DFT results

With HSE06 ΔSCF on r²SCAN+rVV10 geometries, we obtain for a surface O atom (bonded to 3 Ga; 4.1 Å below the adsorbate-free surface's top heavy atom) beside intact adsorbed AlCl3 on amorphous InGaZnO₄ surface at a coverage of 6.9 OH per nm² (coverage 0.86 × 10¹⁴ cm⁻²) (remark: its lab check passed, but had no case like this; one small patch, and a learned potential made the glass; the surface is metastable, as it has a lower form; a bond of the surface opens) a core-level O 1s binding energy (from the vacuum level of the adsorbate-free surface, calibrated to one measured line) of 535.66 eV and a core-level O 1s binding-energy shift (relative to the substrate's own line) of 1.12 eV. With PBEsol ΔSCF on r²SCAN+rVV10 geometries, we obtain for an O atom (in CO2; bonded to C; accepting an H bond from O) of reacted CO2 (inserted into a surface Si-O bond) on dehydrated a-SiO₂ surface carrying free OH groups (1.4 per nm²) alongside strained, exposed Si atoms (coverage 0.69 × 10¹⁴ cm⁻²) (remark: its lab check passed, but had no case like this; one small patch, and a learned potential made the glass; the surface is metastable, as it has a lower form; other products may be lower) a core-level O 1s binding energy (from the vacuum level of the adsorbate-free surface, calibrated to one measured line) of 538.05 eV and a core-level O 1s binding-energy shift (relative to the substrate's own line) of -0.12 eV.